With DFT-PBE, we obtain for SnInPd4Gd2 (P4/mmm) a modulus of rigidity of 19.9 GPa and an E of 56 GPa.
With DFT-PBE, we obtain for ScNaGe2O6 pyroxene an E_form of -2.20 eV per atom.
Calculations on TlSbP2Se6 (P21) with r²SCAN+rVV10 yield a volume per atom of 27.0 Å^3/atom.
Calculations on AuAgRb2I6 (C2/m) with DFT-HSE06 yield a calculated minimum direct band gap of 1.12 eV.